First-principles data

KScO₂ (potassium scandium oxide) in I4₁/amd
functional: LDA (VWN)
effective mass of electrons: 0.78 m0

Si in P6₃/mmc
functional: LDA
density of states within about 0.2 eV of the Fermi energy: 0.407 states/eV per atom

Ge₄SSeTe₂ in Pm, +3.38% shear strain between [100] and [010]
functional: GLLB-SC
effective mass of electrons: 0.32 m0

Ni2AuAg in Pmm2
functional: PBE
magnetic moment per atom: 0.18 Bohr magnetons per atom

TaWCN in P3m1
functional: PBE
lattice parameter a: 3.152 Å
unit-cell edge length c: 6.032 Å
mass per unit volume: 12.50 g/cm^3
average nearest-neighbour interatomic distance: 1.995 Å

Na2SnWO6 in R-3, +0.75% biaxial strain in the (0001) plane
functional: PET-OMAD-S (machine-learned potential)
volume per atom: 11.9 Å^3/atom

GeSb in P63/mmc
functional: PW91
remark: doubtful: it includes the strain energy of another functional's geometry
energy difference ΔE vs. the rock salt (B1) structure: 31.72 meV atom⁻¹

In₅N₄As in R3m
functional: LDA
volume per atom: 17.1 Å^3/atom